Calculated properties

Crystal, Space group, Theory, Remark, Theoretical band gap E_g [eV]
Rb2Hg3Cl8, C2/m, r2SCAN+rVV10, -, 3.2
ZnPdTeO6, P-31c, HSE06, -, 3.2
Ba3SnS4, Pmm2, HSE06, -, 1.3
Ti2CoGa2, I41/amd, r2SCAN, -, 0.0
Cs4GeBr6, R-3c, HSE06, -, 4.3
KBH4, R-3m, HSE06, -, 7.4
FeMoSbO6, P42nm, HSE06, -, 1.3
Cs2LiCaI5, Cmc21, r2SCAN+rVV10, -, 4.0
SrHfN2, I-42d, HSE06, -, 3.2
Sr2YHfAs4, P2/m, r2SCAN+rVV10, -, 0.0
Ba3Cu2Zn2P4, P-3m1, HSE06, -, 0.3
RbMgFe2Br8, P1, HSE06, -, 1.4
GdRhI, P-3m1, HSE06, -, 0.0
Tl3AsSeS3, P63, r2SCAN+rVV10, -, 1.5
NdCuSe2, P21/c, HSE06, 4f levels left out, 1.6
Li5AtCl4, P3m1, HSE06, -, 3.2
Cm2ReO5, I4/m, HSE06, -, 2.1
Cs2MgSnBr6, Fm-3m, HSE06, -, 3.0
EuMgCd, P-62m, r2SCAN, -, 0.0
CaBiNiO5, P21/c, HSE06, -, 2.4
NiTiVS4, Cm, HSE06, -, 0.7
SrCuF4, Cmc21, HSE06, -, 4.7
K2Ac2NpS6, C2/m, HSE06, -, 2.8
CsNiTc2O8, P-1, r2SCAN+U, -, 0.0